Computed values

Within r2SCAN+rVV10, CsSrRu4As4 in P4/mmm is found to have an energy of formation of -0.63 eV per atom.